Computed values

Calculations on HgIr(PO₄)₂ [C2/m, monoclinic] with DFT-r2SCAN yield an average net Bader charge per Hg atom of 1.26 e, an average net Bader charge per Ir atom of 1.96 e, an average net Bader charge per P atom of 3.87 e and an average net Bader charge per O atom of -1.37 e.
With DFT-r2SCAN, we obtain for the Sc-Co-Zn compound Sc₈CoZn₂ [C2/m, monoclinic] an average net Bader charge per Sc atom of 1.14 e, an average net Bader charge per Co atom of -3.64 e and an average net Bader charge per Zn atom of -2.74 e.
Calculations on rubidium sodium neptunium sulfide (Rb₃NaNp₃S₈) [R-3m, rhombohedral] with r2SCAN+rVV10 yield an average net Bader charge per Rb atom of 0.82 e, an average net Bader charge per Na atom of 0.86 e, an average net Bader charge per Np atom of 2.04 e and an average net Bader charge per S atom of -1.18 e.
Calculations on hafnium vanadium oxide (HfV₂O₆) [C2/m, monoclinic] with r2SCAN+U yield an average net Bader charge per Hf atom of 2.79 e, an average net Bader charge per V atom of 2.17 e and an average net Bader charge per O atom of -1.19 e.